First-principles data

orthorhombic Sc2 Se4 Sr1 in Pnma, no. 62 by r2SCAN+rVV10 -> mean electron mass 0.64 m_e
orthorhombic Bi1 Ga1 Sr2 Te5 in Cmc2_1, no. 36 by r2SCAN+rVV10 -> mean electron mass 0.20 m_e
orthorhombic Ca1 La1 O4 Ti1 in Aem2, no. 39 by r2SCAN+U -> mean electron mass 1.90 m_e
tetragonal Ba2 F2 Ge1 Te2 in P-4m2, no. 115 by r2SCAN+rVV10 -> mean electron mass 0.33 m_e
monoclinic C16H10AgClN2O4 in Pc, no. 7 by r2SCAN+rVV10 -> mean electron mass 2.80 m_e
InPu2Cl6 in P-31m by r2SCAN+rVV10 -> mean electron mass 29.00 m_e
triclinic C15H15Br2NO4 in P-1, no. 2 by r2SCAN+rVV10 -> mean electron mass 18.00 m_e
RbIn2Sn2Br7 in Imm2 by r2SCAN+rVV10 -> mean electron mass 0.69 m_e
Zn2MnSiO4(OH)2 in P21/c by r2SCAN+U -> mean electron mass 0.43 m_e
monoclinic Ge1 Li2 Se4 Sn1 in Cm, no. 8 by r2SCAN+rVV10 -> mean electron mass 0.47 m_e
hexagonal Eu1 O9 Si3 Sn1 in P-6c2, no. 188 by DFT (r2SCAN) -> mean electron mass 0.65 m_e
monoclinic Ba2 Cu1 O6 Te1 in C2/m, no. 12 by DFT (r2SCAN) -> mean electron mass 7.10 m_e
CsKLi2Se2 in P4mm by r2SCAN+rVV10 -> mean electron mass 0.33 m_e
Ag2NiScF7 in Imm2 by r2SCAN+U -> mean electron mass 0.61 m_e
orthorhombic C3 Na3 O9 Y1 in Ama2, no. 40 by DFT (r2SCAN) -> mean electron mass 0.98 m_e
monoclinic Br12 Ca5 Sn1 in C2/m, no. 12 by r2SCAN+rVV10 -> mean electron mass 1.70 m_e